Ag4GeSb3Te8 in R-3m, no. 166 by DFT-LDA -> elastic modulus C33 85.82 GPa, elastic modulus C44 37.18 GPa, Poisson's ratio (Voigt–Reuss–Hill average) 0.322
NbW3Al2N6 in R3, no. 146 by DFT (PBEsol) -> elastic modulus C33 521.2 GPa, elastic modulus C44 15.66 GPa, Poisson's ratio (Voigt–Reuss–Hill average) 0.415
CaZnGe in P-62m, no. 189 by DFT (PBEsol) -> elastic modulus C33 111.8 GPa, elastic modulus C44 50.05 GPa, Poisson's ratio (Voigt–Reuss–Hill average) 0.215, polycrystalline longitudinal elastic wave velocity v_l 4.842 km s⁻¹, transverse elastic wave velocity in the polycrystal 2.917 km s⁻¹, Debye temperature (elastic) 355.0 K
RbK2PtO4 in I-4m2, no. 119 by DFT (PBEsol) -> elastic modulus C33 39.30 GPa, elastic modulus C44 11.58 GPa, Poisson's ratio (Voigt–Reuss–Hill average) 0.278, polycrystalline longitudinal elastic wave velocity v_l 3.611 km s⁻¹, transverse elastic wave velocity in the polycrystal 2.004 km s⁻¹, Debye temperature (elastic) 253.9 K
Sc2HfGa in P4/mmm, no. 123 by DFT (PBEsol) -> elastic modulus C33 111.1 GPa, elastic modulus C44 83.90 GPa, Poisson's ratio (Voigt–Reuss–Hill average) 0.244, polycrystalline longitudinal elastic wave velocity v_l 4.731 km s⁻¹, transverse elastic wave velocity in the polycrystal 2.754 km s⁻¹, Debye temperature (elastic) 333.6 K
HfPd4In3 in I4/mmm, no. 139 by DFT (PBEsol) -> elastic modulus C33 181.0 GPa, elastic modulus C44 70.84 GPa, Poisson's ratio (Voigt–Reuss–Hill average) 0.358, polycrystalline longitudinal elastic wave velocity v_l 4.275 km s⁻¹, transverse elastic wave velocity in the polycrystal 2.011 km s⁻¹, Debye temperature (elastic) 261.1 K
NbCo3 in R-3m, no. 166 by r2SCAN meta-GGA -> elastic modulus C33 488.3 GPa, elastic modulus C44 121.9 GPa, Poisson's ratio (Voigt–Reuss–Hill average) 0.277, polycrystalline longitudinal elastic wave velocity v_l 6.783 km s⁻¹, transverse elastic wave velocity in the polycrystal 3.766 km s⁻¹, Debye temperature (elastic) 550.5 K
Zr3Ti3CoSe2 in P-62m, no. 189 by r2SCAN meta-GGA -> elastic modulus C33 231.5 GPa, elastic modulus C44 98.40 GPa, Poisson's ratio (Voigt–Reuss–Hill average) 0.262, polycrystalline longitudinal elastic wave velocity v_l 6.024 km s⁻¹, transverse elastic wave velocity in the polycrystal 3.423 km s⁻¹, Debye temperature (elastic) 438.2 K
Ti3ZnN in P6_3/mmc, no. 194 by DFT (PBEsol) -> elastic modulus C33 316.7 GPa, elastic modulus C44 63.94 GPa, Poisson's ratio (Voigt–Reuss–Hill average) 0.243, polycrystalline longitudinal elastic wave velocity v_l 6.963 km s⁻¹, transverse elastic wave velocity in the polycrystal 4.054 km s⁻¹, Debye temperature (elastic) 564.6 K
LaIr2PdAl4 in R-3m, no. 166 by DFT (PBEsol) -> elastic modulus C33 153.8 GPa, elastic modulus C44 62.86 GPa, Poisson's ratio (Voigt–Reuss–Hill average) 0.270, polycrystalline longitudinal elastic wave velocity v_l 4.835 km s⁻¹, transverse elastic wave velocity in the polycrystal 2.713 km s⁻¹, Debye temperature (elastic) 347.6 K
HfFeNiSi2 in I-4m2, no. 119 by r2SCAN meta-GGA -> elastic modulus C33 354.4 GPa, elastic modulus C44 118.5 GPa, Poisson's ratio (Voigt–Reuss–Hill average) 0.260, polycrystalline longitudinal elastic wave velocity v_l 6.349 km s⁻¹, transverse elastic wave velocity in the polycrystal 3.619 km s⁻¹, Debye temperature (elastic) 505.9 K
V4WIr5 in P4/mmm, no. 123 by DFT (PBEsol) -> elastic modulus C33 455.6 GPa, elastic modulus C44 175.5 GPa, Poisson's ratio (Voigt–Reuss–Hill average) 0.300, polycrystalline longitudinal elastic wave velocity v_l 5.560 km s⁻¹, transverse elastic wave velocity in the polycrystal 2.974 km s⁻¹, Debye temperature (elastic) 413.3 K
TaMo6 in I4/mmm, no. 139 by DFT (PBEsol) -> elastic modulus C33 479.7 GPa, elastic modulus C44 103.7 GPa, Poisson's ratio (Voigt–Reuss–Hill average) 0.301, polycrystalline longitudinal elastic wave velocity v_l 6.169 km s⁻¹, transverse elastic wave velocity in the polycrystal 3.292 km s⁻¹, Debye temperature (elastic) 437.9 K
MgYNi2Ga2 in P-3m1, no. 164 by DFT (PBEsol) -> elastic modulus C33 128.3 GPa, elastic modulus C44 38.90 GPa, Poisson's ratio (Voigt–Reuss–Hill average) 0.308, polycrystalline longitudinal elastic wave velocity v_l 5.044 km s⁻¹, transverse elastic wave velocity in the polycrystal 2.655 km s⁻¹, Debye temperature (elastic) 349.0 K
Zr3S in I-4, no. 82 by DFT (PBEsol) -> elastic modulus C33 234.8 GPa, elastic modulus C44 52.09 GPa, Poisson's ratio (Voigt–Reuss–Hill average) 0.302, polycrystalline longitudinal elastic wave velocity v_l 5.527 km s⁻¹, transverse elastic wave velocity in the polycrystal 2.942 km s⁻¹, Debye temperature (elastic) 368.4 K
CaY2GaO in P4/mmm, no. 123 by DFT (PBEsol) -> elastic modulus C33 148.7 GPa, elastic modulus C44 54.12 GPa, Poisson's ratio (Voigt–Reuss–Hill average) 0.212, polycrystalline longitudinal elastic wave velocity v_l 5.636 km s⁻¹, transverse elastic wave velocity in the polycrystal 3.408 km s⁻¹, Debye temperature (elastic) 412.0 K
Co4ZnAl5 in P4/mmm by DFT (PBEsol) -> elastic modulus C33 156.8 GPa, elastic modulus C44 96.52 GPa, Poisson's ratio (Voigt–Reuss–Hill average) 0.303, polycrystalline longitudinal elastic wave velocity v_l 6.369 km s⁻¹, transverse elastic wave velocity in the polycrystal 3.385 km s⁻¹, Debye temperature (elastic) 492.7 K
Y8Ni in P-62m, no. 189 by DFT (PBEsol) -> elastic modulus C33 83.91 GPa, elastic modulus C44 31.93 GPa, Poisson's ratio (Voigt–Reuss–Hill average) 0.267
LaHfAu2Ga2 in P-6m2, no. 187 by DFT (PBEsol) -> elastic modulus C33 125.4 GPa, elastic modulus C44 50.35 GPa, Poisson's ratio (Voigt–Reuss–Hill average) 0.291, polycrystalline longitudinal elastic wave velocity v_l 3.922 km s⁻¹, transverse elastic wave velocity in the polycrystal 2.128 km s⁻¹, Debye temperature (elastic) 259.1 K
Li2PbF6 in P-31m, no. 162 by DFT (PBEsol) -> elastic modulus C33 98.38 GPa, elastic modulus C44 43.19 GPa, Poisson's ratio (Voigt–Reuss–Hill average) 0.259, polycrystalline longitudinal elastic wave velocity v_l 4.290 km s⁻¹, transverse elastic wave velocity in the polycrystal 2.446 km s⁻¹, Debye temperature (elastic) 359.4 K
MgNiP in P4/nmm, no. 129 by DFT (PBEsol) -> elastic modulus C33 201.1 GPa, elastic modulus C44 64.61 GPa, Poisson's ratio (Voigt–Reuss–Hill average) 0.278, polycrystalline longitudinal elastic wave velocity v_l 6.530 km s⁻¹, transverse elastic wave velocity in the polycrystal 3.620 km s⁻¹, Debye temperature (elastic) 499.5 K
CaYPS in R3m, no. 160 by HISS -> elastic modulus C33 127.3 GPa, elastic modulus C44 54.11 GPa, Poisson's ratio (Voigt–Reuss–Hill average) 0.211, polycrystalline longitudinal elastic wave velocity v_l 6.403 km s⁻¹, transverse elastic wave velocity in the polycrystal 3.874 km s⁻¹, Debye temperature (elastic) 446.6 K
NbSe in P-6m2, no. 187 by DFT (PBEsol) -> elastic modulus C33 321.4 GPa, elastic modulus C44 115.9 GPa, Poisson's ratio (Voigt–Reuss–Hill average) 0.278, polycrystalline longitudinal elastic wave velocity v_l 5.854 km s⁻¹, transverse elastic wave velocity in the polycrystal 3.249 km s⁻¹, Debye temperature (elastic) 416.8 K
HfTa2NbC4 in R3m, no. 160 by DFT (PBEsol) -> elastic modulus C33 559.1 GPa, elastic modulus C44 256.5 GPa, Poisson's ratio (Voigt–Reuss–Hill average) 0.214, polycrystalline longitudinal elastic wave velocity v_l 6.963 km s⁻¹, transverse elastic wave velocity in the polycrystal 4.201 km s⁻¹, Debye temperature (elastic) 617.2 K